Calculations on the (100) face of LiGaSSe (Pmn2$_{1}$) (5.8 Å film) with PET-OMat-S (machine-learned potential) yield a surface energy of 0.27 J/m2.

Calculations on the (110) face of B1 ZnO (9.1 Å film) with PBEsol+D3(BJ) (remark: doubtful: it includes the strain energy of another functional's geometry) yield a surface energy of 2.33 J/m2.

Calculations on the (010) face of FeCoNi (Imm2) (8.8 Å film) with PET-OMat-S (machine-learned potential) yield a surface energy of 2.48 J/m2.

Calculations on the (100) surface of MgZn4S5 (Imm2) (3.8 Å film) with r2SCAN yield a surface energy of 0.46 J/m2.